Relaxed structures from a DFT study of Cl on O's site next to Zr on Al's site in Al2O3 (R-3c)

They can include metastable forms and reference structures, such as a clean host or a free molecule. Learned potentials proposed many of the starting structures, and made any amorphous part.

A periodic cell (Al75ClO113Zr, charge +2), relaxed in HSE06:
190
Lattice="4.7529 10.9763 -4.3267 7.1293 -9.6043 -4.3267 -11.8822 -1.372 -4.3267" pbc="T T T"
O -0.728 -1.475 -11.904
O 1.638 0.104 -11.895
O -0.954 1.368 -11.868
Al -0.013 -0.001 -11.045
Al 0.023 -2.723 -10.57
Al -2.387 1.38 -10.551
Al 2.386 1.365 -10.563
O -3.794 -4.147 -9.75
O 3.1 2.863 -9.751
O -1.461 -5.122 -9.707
O 0.962 -4.087 -9.722
O 3.123 -2.853 -9.731
O -1.651 -2.777 -9.75
O -4.023 -1.266 -9.736
O 5.485 -1.265 -9.74
O 0.733 -1.247 -9.736
O -1.45 0.021 -9.725
O 3.3 -0.005 -9.74
O -4.027 1.255 -9.727
O 0.733 1.275 -9.745
O 5.473 1.254 -9.744
O -1.656 2.861 -9.719
O -3.839 4.118 -9.718
O 0.922 4.123 -9.747
O -1.664 5.379 -9.712
Al 2.385 -1.37 -8.908
Al 7.127 -1.369 -8.908
Al -2.374 -1.331 -8.893
Al -4.747 2.74 -8.894
Al -0.004 2.748 -8.895
Al 4.749 2.737 -8.906
Al -2.381 6.859 -8.88
Al -4.829 -5.431 -8.838
Al 0.12 -5.447 -8.835
Al 2.405 -4.09 -8.411
Al -2.341 -4.037 -8.385
Al -4.735 0 -8.42
Al 0.005 0.002 -8.41
Al 4.76 -0.009 -8.423
Al 9.509 0.016 -8.431
Al -2.375 4.117 -8.392
Al 2.38 4.128 -8.416
Al -4.751 8.208 -8.403
Al -4.816 -8.24 -8.311
O -0.765 -6.751 -7.651
O -3.255 -5.516 -7.669
O -0.935 -9.618 -7.566
O -3.109 -8.323 -7.613
O 1.469 -5.481 -7.558
O -5.486 -4.226 -7.56
O 4.02 -4.216 -7.557
O -3.106 -2.618 -7.566
O 1.652 -2.629 -7.572
O 6.416 -2.639 -7.566
O -5.657 -1.382 -7.579
O -0.919 -1.363 -7.567
O 3.843 -1.387 -7.589
O 8.576 -1.338 -7.59
O -3.1 -0.106 -7.571
O 1.662 -0.117 -7.593
O 6.398 -0.118 -7.573
O -5.466 1.48 -7.581
O -0.718 1.487 -7.568
O 4.031 1.483 -7.6
O 8.765 1.477 -7.566
O -3.295 2.745 -7.561
O 6.199 2.742 -7.573
O 1.459 2.752 -7.585
O -5.473 4.005 -7.556
O -0.718 4.003 -7.563
O 4.021 4.009 -7.573
O -7.845 5.618 -7.582
O -3.097 5.598 -7.555
O 1.652 5.604 -7.576
O -5.671 6.86 -7.562
O -0.917 6.857 -7.567
O -3.104 8.114 -7.572
O -5.505 -6.734 -7.519
O -0.704 -4.209 -7.536
O 8.742 3.998 -7.538
Al 9.528 -2.615 -6.773
Al -7.085 1.328 -6.778
Al 2.384 1.375 -6.812
Al -7.163 -6.863 -6.7
Al -2.375 -6.856 -6.713
Al 2.359 -6.878 -6.717
Al -4.748 -2.742 -6.718
Al 0.006 -2.723 -6.715
Al 4.764 -2.73 -6.73
Al -2.37 1.375 -6.734
Al 7.124 1.365 -6.734
Al -4.738 5.494 -6.72
Al 0.006 5.491 -6.734
Al 4.757 5.5 -6.744
Al -2.379 9.592 -6.731
Al 2.36 -9.614 -6.255
Al 2.38 -1.409 -6.283
Al 7.139 -1.374 -6.262
Al 0.01 2.731 -6.257
Al 4.774 2.74 -6.268
Al 2.372 6.894 -6.274
Al -4.786 -5.494 -6.211
Al -0.001 -5.46 -6.222
Al 4.651 -5.429 -6.228
Al -7.132 -1.397 -6.248
Al -2.377 -1.369 -6.249
Al -4.749 2.748 -6.248
Al -2.364 6.853 -6.242
Al 7.126 6.856 -6.236
Zr -9.496 2.883 -5.895
O 3.195 0.036 -5.483
O 3.062 -8.127 -5.4
O 0.891 -6.86 -5.422
O -1.655 -5.597 -5.424
O 3.053 -5.594 -5.393
O 7.625 -5.614 -5.359
O -8.781 -4.012 -5.399
O -4.02 -4.017 -5.425
O 0.725 -3.994 -5.392
O 5.445 -3.994 -5.386
O -6.208 -2.754 -5.408
O -1.457 -2.734 -5.406
O 3.292 -2.748 -5.402
O -8.792 -1.503 -5.413
O -4.025 -1.494 -5.41
O 0.734 -1.486 -5.414
O 5.512 -1.511 -5.408
O -6.386 0.096 -5.43
O -1.659 0.112 -5.41
O -8.549 1.216 -5.413
O 0.951 1.308 -5.448
O -3.84 1.371 -5.409
O 5.688 1.366 -5.418
O -6.433 2.63 -5.422
O -1.633 2.625 -5.394
O 3.121 2.603 -5.438
O -4.023 4.224 -5.394
O 0.76 4.229 -5.411
O 5.478 4.23 -5.404
O -1.441 5.475 -5.393
O 3.331 5.541 -5.437
O 0.736 6.747 -5.408
O 5.488 6.756 -5.4
O 3.102 8.355 -5.413
O 0.913 9.605 -5.419
O 5.511 -6.848 -5.328
Al 2.472 4.191 -4.71
Al -2.377 -4.107 -4.575
Al -4.752 -0.018 -4.575
Al -0.024 -0.024 -4.579
Al 4.846 -0.039 -4.58
Al -2.377 4.105 -4.56
Al 4.749 8.24 -4.567
Al 4.676 -8.261 -4.525
Al 2.357 -4.107 -4.546
Al -9.552 -0.08 -4.532
Al 2.498 1.086 -4.249
Al 2.354 -6.855 -4.073
Al 4.718 -2.752 -4.076
Al -4.761 -2.746 -4.083
Al -0.003 -2.745 -4.081
Al -7.11 1.331 -4.08
Al -2.42 1.36 -4.102
Al -0.004 5.489 -4.085
Al 4.796 5.511 -4.089
O -0.926 -4.11 -3.255
O -3.111 -2.854 -3.253
O -5.493 -1.263 -3.254
O 1.456 -0.053 -3.271
O -3.32 -0.005 -3.251
O 4.046 1.222 -3.283
O -5.489 1.257 -3.251
Cl 1.517 2.722 -3.275
O 3.841 4.102 -3.269
O 1.639 -5.376 -3.237
O 3.818 -4.121 -3.23
O 1.642 -2.864 -3.234
O -0.738 -1.265 -3.244
O 4.026 -1.267 -3.244
O -0.801 1.22 -3.221
O -3.121 2.855 -3.233
O -0.963 4.115 -3.211
O 1.677 5.421 -3.244
Al -2.396 -1.366 -2.411
Al 2.374 -1.401 -2.388
Al -0.376 2.674 -2.249
Al -0.024 -0.039 -1.915
O 0.918 -1.376 -1.078
O -1.674 -0.105 -1.074
O 0.64 1.478 -1.047

A periodic cell (Al75ClO113Zr, charge +1, net moment 1 μB), relaxed in HSE06:
190
Lattice="4.7529 10.9763 -4.3267 7.1293 -9.6043 -4.3267 -11.8822 -1.372 -4.3267" pbc="T T T"
O -0.729 -1.466 -11.905
O 1.643 0.116 -11.907
O -0.94 1.373 -11.905
Al -0.006 0.028 -11.062
Al -0.009 -2.661 -10.611
Al 2.363 1.349 -10.568
Al -2.379 1.366 -10.588
O -1.853 -5.372 -9.775
O 1.082 -3.816 -9.759
O -4.019 1.249 -9.762
O -3.88 -4.087 -9.716
O -1.637 -2.866 -9.729
O 3.2 -2.812 -9.71
O -4.013 -1.262 -9.749
O 0.739 -1.206 -9.748
O 5.499 -1.245 -9.738
O -1.457 0 -9.743
O 3.305 0.006 -9.736
O 0.712 1.283 -9.733
O 5.47 1.278 -9.749
O 3.028 2.844 -9.682
O -1.67 2.851 -9.73
O -3.854 4.11 -9.719
O 0.809 4.154 -9.66
O -1.69 5.373 -9.724
Zr 0.139 -5.498 -9.182
Al -4.764 -5.489 -8.894
Al -2.366 -1.378 -8.904
Al 2.388 -1.353 -8.896
Al 7.137 -1.37 -8.892
Al -4.752 2.713 -8.927
Al -0.042 2.732 -8.858
Al 4.737 2.749 -8.885
Al -2.392 6.859 -8.882
Al -4.791 -8.239 -8.425
Al -2.405 -4.118 -8.398
Al 2.451 -4.043 -8.381
Al -4.733 -0.036 -8.446
Al 0.01 0.004 -8.425
Al 4.758 0.009 -8.408
Al 9.504 0.002 -8.42
Al -2.387 4.116 -8.41
Al -4.743 8.242 -8.429
Al 2.376 4.121 -8.335
O -0.921 -9.68 -7.603
O -5.5 -6.751 -7.563
O -5.5 -4.225 -7.56
O 4.062 -4.218 -7.56
O -3.096 -2.638 -7.57
O 1.667 -2.598 -7.552
O 6.404 -2.626 -7.575
O -5.665 -1.407 -7.609
O -0.911 -1.37 -7.582
O 3.842 -1.355 -7.562
O 8.585 -1.368 -7.575
O -3.093 -0.128 -7.583
O 1.653 -0.096 -7.578
O 6.405 -0.105 -7.579
O -5.452 1.453 -7.646
O -0.725 1.475 -7.57
O 4.023 1.493 -7.572
O 8.773 1.482 -7.589
O -3.291 2.728 -7.581
O 6.202 2.751 -7.577
O -0.752 3.995 -7.551
O 4.029 4.009 -7.554
O 8.768 3.999 -7.572
O -3.101 5.596 -7.565
O -0.919 6.847 -7.565
O -5.664 6.89 -7.615
O -3.095 8.112 -7.578
O -3.162 -8.365 -7.547
Cl -0.779 -6.944 -7.515
O -3.345 -5.489 -7.537
O 1.54 -5.404 -7.487
O -0.741 -4.222 -7.518
O 1.44 2.751 -7.547
O -5.515 4.012 -7.49
O -7.851 5.602 -7.548
O 1.645 5.602 -7.544
Al -7.104 1.318 -6.847
Al -7.148 -6.875 -6.728
Al 2.388 -6.857 -6.726
Al -4.741 -2.744 -6.736
Al 0.01 -2.706 -6.725
Al 4.767 -2.729 -6.725
Al 9.471 -2.746 -6.738
Al -2.351 1.34 -6.736
Al 2.373 1.375 -6.731
Al 7.13 1.376 -6.75
Al -0.004 5.476 -6.719
Al 4.757 5.497 -6.72
Al -4.722 5.553 -6.735
Al -2.368 9.574 -6.718
Al -2.686 -6.892 -6.572
Al 2.375 -9.613 -6.258
Al -7.13 -1.457 -6.291
Al -2.355 -1.387 -6.26
Al 7.121 -1.362 -6.251
Al -9.55 2.7 -6.272
Al -4.665 2.696 -6.306
Al 4.754 -5.483 -6.242
Al -4.841 -5.438 -6.237
Al 2.386 -1.362 -6.248
Al -0.003 2.744 -6.233
Al 4.756 2.742 -6.248
Al -2.336 6.866 -6.241
Al 2.372 6.861 -6.237
Al 7.128 6.866 -6.238
Al 0.039 -5.363 -6.12
O -6.313 -0.057 -5.477
O -6.28 2.345 -5.502
O 3.089 -8.12 -5.423
O 5.659 -6.869 -5.412
O 0.914 -6.833 -5.39
O -1.676 -5.605 -5.373
O 3.118 -5.599 -5.384
O 7.835 -5.62 -5.402
O -8.778 -4.003 -5.409
O -4.031 -4.012 -5.397
O 5.48 -4.004 -5.4
O 0.757 -3.944 -5.361
O -6.2 -2.78 -5.414
O -1.443 -2.744 -5.398
O 3.304 -2.74 -5.404
O -8.778 -1.496 -5.426
O -3.992 -1.522 -5.418
O 0.734 -1.467 -5.407
O 5.475 -1.484 -5.418
O -1.631 0.099 -5.418
O 3.103 0.119 -5.416
O -8.556 1.299 -5.448
O -3.789 1.337 -5.43
O 0.923 1.376 -5.404
O 5.678 1.363 -5.429
O -1.65 2.626 -5.406
O 3.109 2.642 -5.399
O -4.051 4.223 -5.394
O 0.723 4.224 -5.409
O 5.479 4.231 -5.398
O -1.451 5.478 -5.403
O 3.301 5.491 -5.398
O 0.723 6.75 -5.406
O 5.481 6.747 -5.397
O 3.108 8.342 -5.403
O 0.924 9.604 -5.414
Al 4.735 -8.24 -4.577
Al -2.383 -4.106 -4.55
Al -4.654 -0.058 -4.584
Al -9.534 -0.024 -4.58
Al 0.007 0.001 -4.569
Al 4.756 -0.005 -4.595
Al -2.376 4.109 -4.561
Al 2.365 4.126 -4.574
Al 4.764 8.244 -4.577
Al 2.407 -4.105 -4.541
Al -6.998 1.024 -4.26
Al 2.374 -6.853 -4.08
Al -4.755 -2.769 -4.084
Al 0.005 -2.729 -4.067
Al 4.751 -2.747 -4.09
Al -2.36 1.373 -4.09
Al 2.371 1.365 -4.098
Al -0.012 5.489 -4.087
Al 4.754 5.503 -4.091
O 4.016 -1.273 -3.255
O -3.275 -0.013 -3.257
O 1.455 0.003 -3.25
O -5.453 1.223 -3.281
O 4.032 1.231 -3.28
O 1.632 5.366 -3.272
O 1.647 -5.371 -3.235
O -0.918 -4.114 -3.237
O 3.831 -4.117 -3.234
O -3.103 -2.861 -3.241
O 1.651 -2.852 -3.229
O -5.468 -1.276 -3.248
O -0.726 -1.258 -3.241
O -0.726 1.258 -3.25
O 1.647 2.848 -3.245
O -3.103 2.852 -3.249
O -0.922 4.109 -3.243
O 3.846 4.126 -3.215
Al -2.371 -1.379 -2.401
Al 2.364 -1.372 -2.407
Al -0.017 2.735 -2.408
Al -0.008 -0.002 -1.93
O 0.917 -1.362 -1.094
O -1.653 -0.112 -1.088
O 0.715 1.48 -1.087

A periodic cell (Al75ClO113Zr, net moment 2 μB), relaxed in HSE06:
190
Lattice="4.7529 10.9763 -4.3267 7.1293 -9.6043 -4.3267 -11.8822 -1.372 -4.3267" pbc="T T T"
O -0.729 -1.472 -11.902
O 1.642 0.112 -11.907
O -0.94 1.368 -11.905
Al -0.006 0.017 -11.061
Al 0.003 -2.691 -10.597
Al 2.364 1.349 -10.57
Al -2.377 1.366 -10.589
O -1.909 -5.355 -9.77
O 1.118 -3.826 -9.801
O -4.014 -1.259 -9.752
O -4.016 1.251 -9.771
O -3.903 -4.07 -9.712
O -1.64 -2.858 -9.727
O 3.214 -2.804 -9.709
O 0.736 -1.209 -9.748
O 5.501 -1.241 -9.742
O -1.458 0.001 -9.743
O 3.304 0.005 -9.739
O 0.711 1.28 -9.732
O 5.466 1.279 -9.75
O -1.666 2.849 -9.732
O 3.016 2.833 -9.661
O -3.843 4.107 -9.735
O 0.807 4.153 -9.659
O -1.686 5.372 -9.725
Zr 0.08 -5.528 -9.11
Al -4.761 -5.484 -8.898
Al -2.365 -1.378 -8.901
Al 2.388 -1.366 -8.902
Al 7.135 -1.368 -8.893
Al -4.754 2.719 -8.923
Al -0.041 2.73 -8.857
Al 4.733 2.753 -8.888
Al -2.391 6.855 -8.883
Al -4.731 -0.037 -8.453
Al -4.791 -8.241 -8.425
Al -2.391 -4.118 -8.387
Al 2.41 -4.065 -8.408
Al 0.011 0.005 -8.425
Al 4.754 0.01 -8.415
Al 9.506 -0.001 -8.417
Al -2.389 4.112 -8.411
Al -4.742 8.24 -8.432
Al 2.376 4.124 -8.335
O -5.45 1.44 -7.677
O -0.919 -9.686 -7.617
O -5.503 -6.752 -7.565
O -5.505 -4.224 -7.559
O 4.046 -4.221 -7.566
O -3.1 -2.632 -7.567
O 1.663 -2.597 -7.556
O 6.396 -2.624 -7.58
O -5.665 -1.41 -7.614
O -0.913 -1.356 -7.575
O 3.841 -1.351 -7.562
O 8.581 -1.368 -7.575
O -3.094 -0.127 -7.584
O 1.653 -0.094 -7.578
O 6.403 -0.104 -7.583
O -0.725 1.477 -7.569
O 4.022 1.492 -7.57
O 8.773 1.48 -7.591
O -3.283 2.724 -7.58
O 6.202 2.749 -7.578
O -5.468 3.999 -7.565
O -0.752 3.996 -7.551
O 4.026 4.009 -7.551
O 8.77 3.996 -7.574
O -7.854 5.603 -7.551
O -3.098 5.597 -7.571
O -0.918 6.847 -7.565
O -5.66 6.891 -7.636
O -3.092 8.112 -7.584
O -3.171 -8.37 -7.542
Cl -0.784 -6.979 -7.479
O -3.353 -5.487 -7.531
O -0.766 -4.163 -7.46
O 1.437 2.753 -7.542
O 1.642 5.602 -7.539
O 1.54 -5.41 -7.45
Al -7.087 1.327 -6.853
Al 7.13 1.379 -6.751
Al -7.149 -6.874 -6.729
Al 2.38 -6.86 -6.723
Al -4.742 -2.744 -6.737
Al 0.009 -2.692 -6.717
Al 4.757 -2.736 -6.734
Al 9.466 -2.746 -6.729
Al -2.357 1.345 -6.734
Al 2.373 1.376 -6.73
Al -4.732 5.536 -6.747
Al -0.005 5.477 -6.717
Al 4.756 5.495 -6.713
Al -2.369 9.579 -6.729
Al -2.685 -6.892 -6.571
Al 2.373 -9.613 -6.262
Al -7.131 -1.458 -6.29
Al -2.358 -1.382 -6.256
Al 2.386 -1.362 -6.254
Al 7.112 -1.359 -6.253
Al -9.533 2.704 -6.252
Al -4.683 2.715 -6.297
Al 4.747 -5.484 -6.245
Al -4.839 -5.437 -6.24
Al -0.003 2.746 -6.231
Al 4.755 2.742 -6.25
Al -2.339 6.867 -6.243
Al 2.372 6.861 -6.233
Al 7.128 6.864 -6.24
Al 0.031 -5.355 -6.14
O -6.316 -0.086 -5.462
O -8.563 1.283 -5.458
O -6.241 2.288 -5.535
O 3.089 -8.124 -5.421
O 5.658 -6.871 -5.412
O 0.915 -6.831 -5.375
O -1.682 -5.603 -5.357
O 3.123 -5.602 -5.372
O 7.832 -5.623 -5.401
O -8.775 -4.006 -5.415
O -4.03 -4.01 -5.396
O 5.477 -4.005 -5.404
O -6.2 -2.787 -5.417
O -1.449 -2.723 -5.371
O 3.3 -2.741 -5.406
O -8.782 -1.504 -5.43
O -3.994 -1.52 -5.416
O 0.737 -1.462 -5.405
O 5.465 -1.483 -5.422
O -1.627 0.102 -5.415
O 3.101 0.119 -5.416
O -3.779 1.336 -5.432
O 0.923 1.378 -5.402
O 5.676 1.357 -5.439
O -1.644 2.63 -5.401
O 3.108 2.642 -5.397
O -4.028 4.221 -5.402
O 0.724 4.225 -5.407
O 5.475 4.229 -5.408
O -1.446 5.481 -5.404
O 3.3 5.492 -5.396
O 5.479 6.748 -5.402
O 0.723 6.753 -5.405
O 3.107 8.344 -5.402
O 0.925 9.606 -5.413
O 0.752 -3.943 -5.348
Al 4.733 -8.241 -4.577
Al -4.662 -0.051 -4.586
Al -9.525 -0.027 -4.579
Al 0.008 0.004 -4.567
Al 4.754 -0.004 -4.595
Al -2.38 4.114 -4.561
Al 2.366 4.13 -4.564
Al 4.765 8.243 -4.571
Al -2.382 -4.103 -4.547
Al 2.402 -4.107 -4.543
Al -6.994 1.065 -4.29
Al 2.37 -6.852 -4.081
Al -4.755 -2.767 -4.085
Al 0.002 -2.73 -4.063
Al 4.749 -2.746 -4.096
Al -2.363 1.375 -4.092
Al 2.374 1.37 -4.095
Al -0.012 5.49 -4.087
Al 4.763 5.502 -4.077
O 4.014 -1.273 -3.258
O -3.272 -0.014 -3.257
O 1.457 0.006 -3.25
O -5.449 1.217 -3.278
O 4.037 1.232 -3.282
O 1.627 5.369 -3.276
O 1.648 -5.37 -3.231
O -0.92 -4.113 -3.229
O 3.831 -4.114 -3.238
O -3.106 -2.861 -3.236
O 1.651 -2.85 -3.229
O -5.462 -1.282 -3.242
O -0.723 -1.254 -3.236
O -0.725 1.261 -3.248
O -3.104 2.85 -3.244
O 1.648 2.852 -3.243
O -0.924 4.112 -3.241
O 3.845 4.129 -3.216
Al -2.372 -1.378 -2.4
Al 2.363 -1.372 -2.408
Al -0.013 2.74 -2.406
Al -0.007 0.001 -1.928
O 0.915 -1.362 -1.098
O -1.653 -0.112 -1.086
O 0.716 1.478 -1.085

A periodic cell (Al75ClO113Zr, charge +2), relaxed in DD-r2SCAN (32.2% exact exchange):
190
Lattice="4.7188 10.8976 -4.2966 7.0782 -9.5354 -4.2966 -11.797 -1.3622 -4.2966" pbc="T T T"
O -0.719 -1.463 -11.824
O 1.629 0.102 -11.814
O -0.944 1.358 -11.787
Al -0.01 -0.001 -10.969
Al 0.026 -2.703 -10.5
Al -2.367 1.37 -10.481
Al 2.373 1.354 -10.493
O -3.764 -4.119 -9.685
O 0.959 -4.056 -9.657
O -1.635 -2.753 -9.685
O 3.105 -2.832 -9.665
O -3.991 -1.257 -9.67
O 5.45 -1.258 -9.674
O 0.732 -1.238 -9.671
O -1.437 0.022 -9.659
O 3.28 -0.006 -9.674
O -3.995 1.246 -9.662
O 5.438 1.245 -9.679
O 0.732 1.268 -9.68
O -1.641 2.84 -9.653
O 3.081 2.842 -9.686
O -3.81 4.088 -9.653
O 0.918 4.094 -9.683
O -1.442 -5.077 -9.647
O -1.649 5.341 -9.646
Al -4.794 -5.392 -8.779
Al 0.124 -5.406 -8.778
Al 2.371 -1.36 -8.847
Al 7.08 -1.36 -8.847
Al -2.354 -1.32 -8.832
Al -4.71 2.72 -8.833
Al -0.001 2.728 -8.834
Al 4.718 2.716 -8.846
Al -2.361 6.809 -8.819
Al 2.391 -4.06 -8.355
Al -4.698 -0.001 -8.364
Al 0.008 0.002 -8.355
Al 4.729 -0.009 -8.367
Al 9.444 0.016 -8.375
Al 2.366 4.098 -8.36
Al -4.781 -8.181 -8.257
Al -2.318 -4.006 -8.332
Al -2.355 4.087 -8.336
Al -4.713 8.148 -8.347
O -3.083 -8.26 -7.568
O -0.761 -6.704 -7.609
O -3.224 -5.482 -7.629
O -0.923 -9.55 -7.514
O -5.464 -6.686 -7.468
O 1.461 -5.442 -7.508
O -5.443 -4.197 -7.51
O -0.696 -4.177 -7.486
O 3.993 -4.185 -7.506
O -3.081 -2.6 -7.517
O 1.643 -2.611 -7.521
O 6.372 -2.621 -7.515
O -5.612 -1.373 -7.529
O -0.908 -1.353 -7.517
O 3.819 -1.377 -7.538
O 8.518 -1.329 -7.539
O -3.075 -0.104 -7.521
O 1.653 -0.116 -7.542
O 6.355 -0.117 -7.523
O -5.424 1.468 -7.531
O -0.709 1.475 -7.518
O 4.005 1.471 -7.549
O 8.704 1.465 -7.515
O -3.267 2.725 -7.51
O 1.452 2.732 -7.535
O 6.158 2.722 -7.522
O -5.43 3.977 -7.506
O -0.71 3.975 -7.513
O 3.994 3.981 -7.523
O 8.682 3.97 -7.488
O -7.784 5.579 -7.533
O -3.072 5.557 -7.504
O 1.644 5.562 -7.526
O -5.625 6.811 -7.511
O -0.906 6.807 -7.517
O -3.079 8.056 -7.521
Al 2.371 1.365 -6.765
Al -7.11 -6.815 -6.655
Al -2.354 -6.807 -6.668
Al 2.345 -6.829 -6.672
Al -4.71 -2.723 -6.673
Al 0.009 -2.702 -6.67
Al 4.733 -2.711 -6.685
Al 9.465 -2.598 -6.728
Al -7.031 1.318 -6.733
Al -2.35 1.365 -6.689
Al 7.076 1.355 -6.688
Al -4.701 5.454 -6.675
Al 0.01 5.451 -6.687
Al 4.726 5.46 -6.698
Al -2.358 9.522 -6.685
Al 2.346 -9.546 -6.215
Al -4.751 -5.455 -6.171
Al 0.002 -5.42 -6.183
Al 4.62 -5.391 -6.188
Al -7.077 -1.388 -6.208
Al -2.356 -1.359 -6.209
Al 2.366 -1.398 -6.243
Al 7.092 -1.364 -6.221
Al -4.712 2.728 -6.208
Al 0.013 2.712 -6.217
Al 4.742 2.72 -6.227
Al -2.343 6.803 -6.202
Al 2.359 6.843 -6.233
Al 7.077 6.806 -6.196
Zr -9.425 2.86 -5.834
O 3.043 -8.069 -5.365
O 0.885 -6.811 -5.389
O -1.64 -5.557 -5.391
O 3.033 -5.554 -5.358
O -8.715 -3.985 -5.364
O -3.987 -3.991 -5.391
O 0.723 -3.966 -5.357
O 5.407 -3.966 -5.351
O -6.16 -2.736 -5.373
O -1.444 -2.715 -5.371
O 3.27 -2.728 -5.367
O -8.724 -1.494 -5.378
O -3.992 -1.484 -5.375
O 0.733 -1.475 -5.379
O 5.476 -1.501 -5.372
O 3.175 0.036 -5.447
O -6.334 0.093 -5.395
O -1.644 0.11 -5.375
O -8.479 1.198 -5.377
O 0.947 1.299 -5.412
O -3.81 1.361 -5.373
O 5.649 1.356 -5.382
O -6.384 2.611 -5.387
O -1.617 2.606 -5.358
O 3.102 2.586 -5.401
O -3.99 4.193 -5.359
O 0.759 4.198 -5.374
O 5.442 4.199 -5.369
O -1.429 5.436 -5.358
O 3.31 5.501 -5.4
O 0.735 6.698 -5.372
O 5.453 6.708 -5.365
O 3.083 8.294 -5.378
O 0.909 9.535 -5.384
O 5.47 -6.801 -5.294
O 7.562 -5.574 -5.324
Al 2.458 4.162 -4.672
Al 4.813 -0.039 -4.551
Al 4.644 -8.203 -4.495
Al -2.356 -4.078 -4.545
Al 2.343 -4.078 -4.516
Al -9.479 -0.083 -4.502
Al -4.713 -0.019 -4.544
Al -0.021 -0.024 -4.548
Al -2.357 4.076 -4.53
Al 4.719 8.18 -4.537
Al 2.483 1.079 -4.222
Al -4.724 -2.728 -4.058
Al 0 -2.725 -4.056
Al 4.687 -2.732 -4.051
Al -7.055 1.318 -4.056
Al -2.4 1.35 -4.077
Al 0 5.449 -4.058
Al 4.765 5.471 -4.062
Al 2.34 -6.806 -4.048
O 1.45 -0.054 -3.25
O 4.021 1.212 -3.264
O 1.629 -5.339 -3.217
O -0.915 -4.082 -3.235
O 3.795 -4.091 -3.21
O -3.086 -2.834 -3.232
O 1.633 -2.843 -3.214
O -5.45 -1.256 -3.234
O -0.73 -1.258 -3.223
O 4 -1.259 -3.224
O -3.292 -0.006 -3.231
O -5.447 1.248 -3.231
O -0.793 1.211 -3.201
Cl 1.511 2.701 -3.247
O -3.097 2.833 -3.214
O -0.955 4.085 -3.191
O 3.819 4.074 -3.244
O 1.668 5.383 -3.22
Al -2.376 -1.357 -2.396
Al 2.36 -1.392 -2.373
Al -0.372 2.655 -2.235
Al -0.021 -0.04 -1.905
O 0.914 -1.366 -1.073
O -1.658 -0.104 -1.069
O 0.638 1.466 -1.04
